Computed values

When Co incorporated on the Zn sublattice (Co_Zn) in wurtzite zinc(II) oxide (neutral charge state, spin moment 3 μB, defect density 1×10²⁰ cm⁻³) is calculated with HSE06 (partly with r2SCAN force constants) + T-matrix and Boltzmann transport (remark: the same calculation in r2SCAN missed its lab check; leaves out scattering by the defect's spin or reorientation; the change in the bonds probably reaches beyond the atoms calculated; the longest shear waves are probably too slow), the average defect scattering rate of 0.5 THz phonons from mass contrast alone is 0.00011 ns⁻¹ and the average defect scattering rate of 1 THz phonons from mass contrast alone is 0.0016 ns⁻¹.